Ir2FeTi3 (P4/mmm)
functional: r2SCAN
lattice parameter a: 2.938 Å
cell length c: 9.853 Å

ZnCa5O6 (C2/m), Na_Ca (site 3 of 3), 1 in 20
functional: r2SCAN
lattice parameter a: 5.761 Å
unit-cell parameter b: 10.05 Å
cell length c: 5.731 Å
average nearest-neighbor distance at the 6-coordinate dopant site: 2.419 Å
per-atom volume change ΔV/V0: -0.017 %